Computed values

Calculations on Mg$_3$H$_4$O$_5$ (space group P$\bar{3}$m1) (+2% uniaxial strain along [1-100]) with r²SCAN+D3(BJ) yield a volume of 8.1 Å³/atom.